Calculated properties

| crystal | symmetry | system | method | remark | result |
|---|---|---|---|---|---|
| tetragonal NbAs (niobium arsenide) | #109 | unsupported (112) film with a thickness of 1.13 nm, made, 10 atomic layers thick, inequivalent surfaces, Nb-terminated top covered by an ordered hydrogen overlayer at 3.2 atoms nm⁻² | r2SCAN meta-GGA | this method missed its lab check on elements' work functions; magnetic here, unlike the bulk, perhaps spuriously | work function Φ averaged over both faces 4.28 eV |
| TaC | Fm-3m | free-standing 0.67 nm thick (100) film, 3 atomic layers | RPBE on rescaled r2SCAN geometries | this method missed its lab check on elements' work functions | work function Φ 3.35 eV |
| orthorhombic PdSi (palladium monosilicide) | #62 | freestanding 0.87-nm-diameter nanowire oriented along the [010] direction, modeled as a periodic Pd7Si7 cell of 14 atoms | RPBE on rescaled r2SCAN geometries | this method missed its lab check on elements' work functions | work function Φ 4.44 eV |
| tetragonal TaP (tantalum phosphide) | #109 | unsupported (001) film with a thickness of 0.57 nm, made, 4 atomic layers thick, inequivalent surfaces, Ta-terminated top covered by an ordered chlorine overlayer at 9 atoms nm⁻² | r2SCAN meta-GGA | this method missed its lab check on elements' work functions | work function Φ averaged over both faces 5.29 eV |
| Ag(111) slab, initially bare, with O surface coverage of 20.8 atoms per square nanometre | - | cell area 0.86 nm² | r2SCAN+rVV10 | a rebuilt layer, which a real surface needn't reach; the slab may be too thin; this method missed its lab check on level shifts | WF 5.13 eV; work function change relative to the unmodified surface 0.62 eV |
| Cd adatom on a free-standing 1T-TiS2 monolayer containing a single top-layer S vacancy | - | at its adsorption site for approach from above, sheet supercell of 47 atoms | r2SCAN+rVV10 | - | work function of the face carrying the atom 5.36 eV |
| orthorhombic HfSi2 (hafnium disilicide) | #63 | unsupported (110) film with a thickness of 1.18 nm, made, atomic layers: 20, termination: Si on both faces, as-cut spacing to next Si layer: 0.38 Å | RPBE on rescaled r2SCAN geometries | this method missed its lab check on elements' work functions | work function Φ 4.80 eV |
| cubic Co (cobalt) | #225 | unsupported (111) film with a thickness of 3 nm, made, number of atomic layers N = 15 | RPBE on rescaled PBEsol geometries | this method missed its lab check on elements' work functions | work function Φ 4.81 eV |
| hexagonal Al3Ir | #194 | freestanding 1.6-nm-diameter nanowire oriented along the [2-1-10] direction, modeled as a periodic Al42Ir14 cell of 56 atoms | RPBE on rescaled r2SCAN geometries | this method missed its lab check on elements' work functions; partly reconstructed from the ideal cut | work function Φ 4.01 eV |
| NO on RuAl(110) with mixed Al/Ru termination | - | A = 1.01 nm² | rev-vdW-DF2 | lies above a mixture of thinner and denser layers in rev-vdW-DF2 | Φ at 14.8 adsorbates per nm² 5.88 eV; average Bader charge per adsorbate at a coverage of 14.8 nm⁻² -0.47 e |
| cubic Rh (rhodium) | #225 | unsupported (110) film with a thickness of 1.21 nm, made, 9 layers of atoms, upper face decorated with ordered hydrogen adatoms at an areal density of 9.8 nm⁻² | r2SCAN meta-GGA | this method missed its lab check on elements' work functions; magnetic here, unlike the bulk, perhaps spuriously | work function Φ averaged over both faces 5.08 eV |
| tetragonal Pt2Si (diplatinum silicide) | #139 | unsupported (101) film with a thickness of 1.32 nm, made, atomic layers: 12, termination: Pt on Si (both surfaces), as-cut outer layer spacing: 0.82 Å | r2SCAN meta-GGA | this method missed its lab check on elements' work functions | work function Φ 4.92 eV |
| Ir | Fm-3m | free-standing 3.95 nm thick (110) film, 29 atomic layers | r2SCAN meta-GGA | this method missed its lab check on elements' work functions | work function Φ 4.92 eV |
| tetragonal Al3Hf | #139 | freestanding 0.97-nm-diameter nanowire oriented along the [110] direction, D0₂₂ structure, 24 atoms per repeat, Al18Hf6 | PBEsol on rescaled r2SCAN geometries | this method missed its lab check on elements' work functions | work function Φ 4.04 eV |
| Ni | Fm-3m | free-standing 1 nm thick (111) film, 5 atomic layers | RPBE on rescaled PBEsol geometries | this method missed its lab check on elements' work functions | work function Φ 4.81 eV |
| initially bare ZrN(100), after replacing 2.4 N per nm² by 3 Cl each | - | 0.84 nm² cell | RPBE//r2SCAN+rVV10 | - | WF 5.15 eV; work function change relative to the unmodified surface 3.02 eV |
| initially bare Si-Co-Si-trilayer-terminated CoSi2(111) after adsorption of 16.4 Cl per nm² | - | cell area 1.10 nm² | r2SCAN+rVV10 | a rebuilt layer, which a real surface needn't reach; r2SCAN+rVV10's magnetism here may be an artefact | WF 5.83 eV; work function change relative to the unmodified surface 0.50 eV |
| TiSi | Pnma | free-standing 1.95 nm thick (100) film, 24 atomic layers, both faces Ti-terminated and cut 0.86 Å above the next Si layer | r2SCAN meta-GGA | this method missed its lab check on elements' work functions | work function Φ 2.88 eV |